Calculated properties

1. tetragonal MgBeSn2P4 in I-4, hole-type charge carriers: HSE06 + spin-orbit coupling thermopower at 300 K for a doping level of 1e+18 cm⁻³ 497 μV/K, thermopower at 300 K for a doping level of 1e+19 cm⁻³ 307 μV/K, thermopower at 300 K for a doping level of 1e+20 cm⁻³ 147 μV/K, thermopower at 300 K for a doping level of 1e+21 cm⁻³ 51 μV/K
2. Na6(SO4)2ClF in Fm-3m, holes: HSE06 + spin-orbit coupling (remark: The holes are so heavy that they may hop rather than move in bands, which the calculation assumes) thermopower at 300 K for a doping level of 1e+18 cm⁻³ 912 μV/K, thermopower at 300 K for a doping level of 1e+19 cm⁻³ 713 μV/K, thermopower at 300 K for a doping level of 1e+20 cm⁻³ 515 μV/K, thermopower at 300 K for a doping level of 1e+21 cm⁻³ 318 μV/K
3. Ge7Si25 in P1, electrons: HSE06 + spin-orbit coupling thermopower at 300 K for a doping level of 1e+18 cm⁻³ -515 μV/K, thermopower at 300 K for a doping level of 1e+19 cm⁻³ -318 μV/K, thermopower at 300 K for a doping level of 1e+20 cm⁻³ -132 μV/K, thermopower at 300 K for a doping level of 1e+21 cm⁻³ -32 μV/K
4. CuAlCl4 in P-42c, holes: r2SCAN + spin-orbit coupling (remark: The holes are so heavy that they may hop rather than move in bands, which the calculation assumes) thermopower at 300 K for a doping level of 1e+18 cm⁻³ 711 μV/K, thermopower at 300 K for a doping level of 1e+19 cm⁻³ 513 μV/K, thermopower at 300 K for a doping level of 1e+20 cm⁻³ 317 μV/K, thermopower at 300 K for a doping level of 1e+21 cm⁻³ 140 μV/K
5. rhombohedral Li6UO6 in R-3m, hole-type charge carriers: r2SCAN + spin-orbit coupling thermopower at 300 K for a doping level of 1e+18 cm⁻³ 613 μV/K, thermopower at 300 K for a doping level of 1e+19 cm⁻³ 415 μV/K, thermopower at 300 K for a doping level of 1e+20 cm⁻³ 226 μV/K, thermopower at 300 K for a doping level of 1e+21 cm⁻³ 94 μV/K
6. tetragonal WGe2 in I4/mmm, electrons as charge carriers: r2SCAN + spin-orbit coupling (remark: The undoped crystal's own electrons and holes change the coefficient by 10 μV/K or more up to 10²¹ per cm³ at 300 K, up to 10²¹ at 600 K and up to 10²¹ at 900 K, and the second set's often at heavier doping and lower temperature too. Those values hang on the overlap, and on giving electrons and holes the same relaxation time. HSE06 gives these bands no gap) thermopower at 300 K for a doping level of 1e+18 cm⁻³ -6 μV/K, thermopower at 300 K for a doping level of 1e+19 cm⁻³ -6 μV/K, thermopower at 300 K for a doping level of 1e+20 cm⁻³ -8 μV/K, thermopower at 300 K for a doping level of 1e+21 cm⁻³ -22 μV/K
7. L12 ScAl3 in Pm-3m, hole-type charge carriers: r2SCAN + spin-orbit coupling (remark: The undoped crystal's own electrons and holes change the coefficient by 10 μV/K or more up to 10²¹ per cm³ at 300 K, up to 10²¹ at 600 K and up to 10²¹ at 900 K, and the second set's often at heavier doping and lower temperature too. Those values hang on the overlap, and on giving electrons and holes the same relaxation time. r2SCAN can close a real gap. HSE06 gives these bands no gap) thermopower at 300 K for a doping level of 1e+18 cm⁻³ 1 μV/K, thermopower at 300 K for a doping level of 1e+19 cm⁻³ 1 μV/K, thermopower at 300 K for a doping level of 1e+20 cm⁻³ 1 μV/K, thermopower at 300 K for a doping level of 1e+21 cm⁻³ 1 μV/K
8. triclinic C6H12MgO14P2 in P-1, hole-type charge carriers: r2SCAN + spin-orbit coupling (remark: The holes are so heavy that they may hop rather than move in bands, which the calculation assumes) thermopower at 300 K for a doping level of 1e+18 cm⁻³ 719 μV/K, thermopower at 300 K for a doping level of 1e+19 cm⁻³ 520 μV/K, thermopower at 300 K for a doping level of 1e+20 cm⁻³ 323 μV/K, thermopower at 300 K for a doping level of 1e+21 cm⁻³ 138 μV/K
9. La2AgCuO2S2 in P-4m2, holes: HSE06 + spin-orbit coupling thermopower at 300 K for a doping level of 1e+18 cm⁻³ 565 μV/K, thermopower at 300 K for a doping level of 1e+19 cm⁻³ 369 μV/K, thermopower at 300 K for a doping level of 1e+20 cm⁻³ 185 μV/K, thermopower at 300 K for a doping level of 1e+21 cm⁻³ 60 μV/K
10. hexagonal Bi(BF4)3 in P63/m, hole-type charge carriers: r2SCAN + spin-orbit coupling (remark: The holes are so heavy that they may hop rather than move in bands, which the calculation assumes) thermopower at 300 K for a doping level of 1e+18 cm⁻³ 781 μV/K, thermopower at 300 K for a doping level of 1e+19 cm⁻³ 583 μV/K, thermopower at 300 K for a doping level of 1e+20 cm⁻³ 384 μV/K, thermopower at 300 K for a doping level of 1e+21 cm⁻³ 178 μV/K
11. NaNbO2 in P63/mmc, holes: HSE06 + spin-orbit coupling thermopower at 300 K for a doping level of 1e+18 cm⁻³ 451 μV/K, thermopower at 300 K for a doping level of 1e+19 cm⁻³ 258 μV/K, thermopower at 300 K for a doping level of 1e+20 cm⁻³ 98 μV/K, thermopower at 300 K for a doping level of 1e+21 cm⁻³ 27 μV/K
12. monoclinic Cu3POSe3 in Cm, hole-type charge carriers: r2SCAN + spin-orbit coupling (remark: The undoped crystal's own electrons and holes change the coefficient by 10 μV/K or more up to 10¹⁸ per cm³ at 600 K and up to 10¹⁹ at 900 K, and the second set's often at heavier doping and lower temperature too. Those values, of which some even have their sign reversed, hang on the gap, and on giving electrons and holes the same relaxation time. r2SCAN usually makes a gap too narrow. HSE06 gives these bands a gap of 1.28 eV) thermopower at 300 K for a doping level of 1e+18 cm⁻³ 452 μV/K, thermopower at 300 K for a doping level of 1e+19 cm⁻³ 258 μV/K, thermopower at 300 K for a doping level of 1e+20 cm⁻³ 100 μV/K, thermopower at 300 K for a doping level of 1e+21 cm⁻³ 36 μV/K
13. orthorhombic BaV2O6 in C222, hole-type charge carriers: HSE06 + spin-orbit coupling thermopower at 300 K for a doping level of 1e+18 cm⁻³ 662 μV/K, thermopower at 300 K for a doping level of 1e+19 cm⁻³ 463 μV/K, thermopower at 300 K for a doping level of 1e+20 cm⁻³ 266 μV/K, thermopower at 300 K for a doping level of 1e+21 cm⁻³ 80 μV/K
14. tetragonal MgAs4 in P41212, hole-type charge carriers: r2SCAN + spin-orbit coupling (remark: The undoped crystal's own electrons and holes change the coefficient by 10 μV/K or more up to 10¹⁸ per cm³ at 900 K, and the second set's often at heavier doping and lower temperature too. Those values hang on the gap, and on giving electrons and holes the same relaxation time. r2SCAN usually makes a gap too narrow. HSE06 gives these bands a gap of 1.45 eV) thermopower at 300 K for a doping level of 1e+18 cm⁻³ 576 μV/K, thermopower at 300 K for a doping level of 1e+19 cm⁻³ 382 μV/K, thermopower at 300 K for a doping level of 1e+20 cm⁻³ 218 μV/K, thermopower at 300 K for a doping level of 1e+21 cm⁻³ 79 μV/K
15. orthorhombic ordered Mg0.4Cd0.2Zn0.4Se in Imm2, hole-type charge carriers: r2SCAN + spin-orbit coupling thermopower at 300 K for a doping level of 1e+18 cm⁻³ 503 μV/K, thermopower at 300 K for a doping level of 1e+19 cm⁻³ 306 μV/K, thermopower at 300 K for a doping level of 1e+20 cm⁻³ 119 μV/K, thermopower at 300 K for a doping level of 1e+21 cm⁻³ 36 μV/K
16. SiO2 in P6322, holes: HSE06 + spin-orbit coupling thermopower at 300 K for a doping level of 1e+18 cm⁻³ 692 μV/K, thermopower at 300 K for a doping level of 1e+19 cm⁻³ 494 μV/K, thermopower at 300 K for a doping level of 1e+20 cm⁻³ 304 μV/K, thermopower at 300 K for a doping level of 1e+21 cm⁻³ 147 μV/K
17. double perovskite Ba2MgWO6 in Fm-3m, electrons: r2SCAN + spin-orbit coupling thermopower at 300 K for a doping level of 1e+18 cm⁻³ -640 μV/K, thermopower at 300 K for a doping level of 1e+19 cm⁻³ -442 μV/K, thermopower at 300 K for a doping level of 1e+20 cm⁻³ -249 μV/K, thermopower at 300 K for a doping level of 1e+21 cm⁻³ -93 μV/K
18. orthorhombic ordered Mg0.5Zn0.5Se in Pmn21, hole-type charge carriers: HSE06 + spin-orbit coupling thermopower at 300 K for a doping level of 1e+18 cm⁻³ 527 μV/K, thermopower at 300 K for a doping level of 1e+19 cm⁻³ 332 μV/K, thermopower at 300 K for a doping level of 1e+20 cm⁻³ 159 μV/K, thermopower at 300 K for a doping level of 1e+21 cm⁻³ 45 μV/K
19. monoclinic Ba2Zr3O8 in C2/m, electrons as charge carriers: r2SCAN + spin-orbit coupling thermopower at 300 K for a doping level of 1e+18 cm⁻³ -584 μV/K, thermopower at 300 K for a doping level of 1e+19 cm⁻³ -386 μV/K, thermopower at 300 K for a doping level of 1e+20 cm⁻³ -194 μV/K, thermopower at 300 K for a doping level of 1e+21 cm⁻³ -75 μV/K
20. tetragonal YIr4B4 in P42/n, hole-type charge carriers: r2SCAN + spin-orbit coupling (remark: The undoped crystal's own electrons and holes change the coefficient by 10 μV/K or more up to 10²¹ per cm³ at 300 K, up to 10²¹ at 600 K and up to 10²¹ at 900 K, and the second set's often at heavier doping and lower temperature too. Those values hang on the overlap, and on giving electrons and holes the same relaxation time. r2SCAN can close a real gap. HSE06 gives these bands no gap) thermopower at 300 K for a doping level of 1e+18 cm⁻³ 9 μV/K, thermopower at 300 K for a doping level of 1e+19 cm⁻³ 9 μV/K, thermopower at 300 K for a doping level of 1e+20 cm⁻³ 8 μV/K, thermopower at 300 K for a doping level of 1e+21 cm⁻³ 0 μV/K
21. monoclinic GaAlO3 in C2/m, electrons: r2SCAN + spin-orbit coupling thermopower at 300 K for a doping level of 1e+18 cm⁻³ -358 μV/K, thermopower at 300 K for a doping level of 1e+19 cm⁻³ -173 μV/K, thermopower at 300 K for a doping level of 1e+20 cm⁻³ -50 μV/K
22. hexagonal CdTe, hole-type charge carriers: r2SCAN + spin-orbit coupling (remark: The undoped crystal's own electrons and holes change the coefficient by 10 μV/K or more up to 10¹⁸ per cm³ at 900 K, and the second set's often at heavier doping and lower temperature too. Those values hang on the gap, and on giving electrons and holes the same relaxation time. r2SCAN usually makes a gap too narrow. HSE06 gives these bands a gap of 1.32 eV) thermopower at 300 K for a doping level of 1e+18 cm⁻³ 454 μV/K, thermopower at 300 K for a doping level of 1e+19 cm⁻³ 268 μV/K, thermopower at 300 K for a doping level of 1e+20 cm⁻³ 116 μV/K, thermopower at 300 K for a doping level of 1e+21 cm⁻³ 30 μV/K
23. PbTe2 in Pa-3, electrons: r2SCAN + spin-orbit coupling (remark: The undoped crystal's own electrons and holes change the coefficient by 10 μV/K or more up to 10¹⁹ per cm³ at 300 K, up to 10²⁰ at 600 K and up to 10²¹ at 900 K, and the second set's often at heavier doping and lower temperature too. Those values, of which some even have their sign reversed, hang on the gap, and on giving electrons and holes the same relaxation time. r2SCAN can close a real gap. HSE06 gives these bands no gap) thermopower at 300 K for a doping level of 1e+18 cm⁻³ -36 μV/K, thermopower at 300 K for a doping level of 1e+19 cm⁻³ -212 μV/K, thermopower at 300 K for a doping level of 1e+20 cm⁻³ -199 μV/K, thermopower at 300 K for a doping level of 1e+21 cm⁻³ -66 μV/K
24. monoclinic PdGeO4 in C2/m, electrons as charge carriers: r2SCAN + spin-orbit coupling thermopower at 300 K for a doping level of 1e+18 cm⁻³ -618 μV/K, thermopower at 300 K for a doping level of 1e+19 cm⁻³ -420 μV/K, thermopower at 300 K for a doping level of 1e+20 cm⁻³ -224 μV/K, thermopower at 300 K for a doping level of 1e+21 cm⁻³ -74 μV/K
25. C14 HfAl2 in P63/mmc, hole-type charge carriers: r2SCAN + spin-orbit coupling (remark: The undoped crystal's own electrons and holes change the coefficient by 10 μV/K or more up to 10²¹ per cm³ at 300 K, up to 10²¹ at 600 K and up to 10²¹ at 900 K, and the second set's often at heavier doping and lower temperature too. Those values, of which some even have their sign reversed, hang on the overlap, and on giving electrons and holes the same relaxation time. HSE06 gives these bands no gap) thermopower at 300 K for a doping level of 1e+18 cm⁻³ -11 μV/K, thermopower at 300 K for a doping level of 1e+19 cm⁻³ -11 μV/K, thermopower at 300 K for a doping level of 1e+20 cm⁻³ -7 μV/K, thermopower at 300 K for a doping level of 1e+21 cm⁻³ 38 μV/K
26. hexagonal LaSiO3F in P-62c, hole-type charge carriers: r2SCAN + spin-orbit coupling thermopower at 300 K for a doping level of 1e+18 cm⁻³ 694 μV/K, thermopower at 300 K for a doping level of 1e+19 cm⁻³ 496 μV/K, thermopower at 300 K for a doping level of 1e+20 cm⁻³ 300 μV/K, thermopower at 300 K for a doping level of 1e+21 cm⁻³ 122 μV/K
27. Ca2GaGeP in P21/m, holes: r2SCAN + spin-orbit coupling (remark: The undoped crystal's own electrons and holes change the coefficient by 10 μV/K or more up to 10¹⁹ per cm³ at 300 K, up to 10¹⁹ at 600 K and up to 10²⁰ at 900 K, and the second set's often at heavier doping and lower temperature too. Those values hang on the gap, and on giving electrons and holes the same relaxation time. r2SCAN usually makes a gap too narrow. HSE06 gives these bands a gap of 0.34 eV) thermopower at 300 K for a doping level of 1e+18 cm⁻³ 76 μV/K, thermopower at 300 K for a doping level of 1e+19 cm⁻³ 151 μV/K, thermopower at 300 K for a doping level of 1e+20 cm⁻³ 54 μV/K
28. trigonal K3LuV2O8 in P-3m1, hole-type charge carriers: r2SCAN + spin-orbit coupling (remark: The holes are so heavy that they may hop rather than move in bands, which the calculation assumes) thermopower at 300 K for a doping level of 1e+18 cm⁻³ 782 μV/K, thermopower at 300 K for a doping level of 1e+19 cm⁻³ 583 μV/K, thermopower at 300 K for a doping level of 1e+20 cm⁻³ 385 μV/K, thermopower at 300 K for a doping level of 1e+21 cm⁻³ 189 μV/K
29. NaYGeO4 in Pnma, holes: r2SCAN + spin-orbit coupling thermopower at 300 K for a doping level of 1e+18 cm⁻³ 700 μV/K, thermopower at 300 K for a doping level of 1e+19 cm⁻³ 501 μV/K, thermopower at 300 K for a doping level of 1e+20 cm⁻³ 303 μV/K, thermopower at 300 K for a doping level of 1e+21 cm⁻³ 113 μV/K
30. Rb3TlO3 in P21/c, electrons: r2SCAN + spin-orbit coupling thermopower at 300 K for a doping level of 1e+18 cm⁻³ -399 μV/K, thermopower at 300 K for a doping level of 1e+19 cm⁻³ -209 μV/K, thermopower at 300 K for a doping level of 1e+20 cm⁻³ -68 μV/K
31. monoclinic Ag2HgGeTe3Se in Cm, electrons as charge carriers: r2SCAN + spin-orbit coupling (remark: The undoped crystal's own electrons and holes change the coefficient by 10 μV/K or more up to 10¹⁸ per cm³ at 300 K, up to 10¹⁹ at 600 K and up to 10¹⁹ at 900 K, and the second set's often at heavier doping and lower temperature too. Those values hang on the gap, and on giving electrons and holes the same relaxation time. r2SCAN usually makes a gap too narrow. HSE06 gives these bands a gap of 0.38 eV) thermopower at 300 K for a doping level of 1e+18 cm⁻³ -198 μV/K, thermopower at 300 K for a doping level of 1e+19 cm⁻³ -141 μV/K, thermopower at 300 K for a doping level of 1e+20 cm⁻³ -65 μV/K
32. monoclinic PdS2 in C2/m, electrons as charge carriers: r2SCAN + spin-orbit coupling (remark: The undoped crystal's own electrons and holes change the coefficient by 10 μV/K or more up to 10¹⁹ per cm³ at 300 K, up to 10²⁰ at 600 K and up to 10²⁰ at 900 K, and the second set's often at heavier doping and lower temperature too. Those values hang on the gap, and on giving electrons and holes the same relaxation time. r2SCAN usually makes a gap too narrow. HSE06 gives these bands a gap of 0.84 eV) thermopower at 300 K for a doping level of 1e+18 cm⁻³ -213 μV/K, thermopower at 300 K for a doping level of 1e+19 cm⁻³ -318 μV/K, thermopower at 300 K for a doping level of 1e+20 cm⁻³ -170 μV/K, thermopower at 300 K for a doping level of 1e+21 cm⁻³ -61 μV/K